Calculated properties

SiTi2 in I4/mcm was studied in WC (remark: doubtful: it includes the strain energy of another functional's geometry), where its relative energy E_rel (reference: P-62m structure) equals 0.56 meV/atom.